HgBi$_2$TiO$_6$ (P4mm) (pressure: 4 GPa) was studied in PET-OMat-S+D3(BJ) (machine-learned potential), where its V/N equals 14.5 Å^3/atom.
Within PET-MAD-S 1.6+D3(BJ) (machine-learned potential), LiHgP (F$\bar{4}$3m) is found to have a V/N of 18.5 Å^3/atom.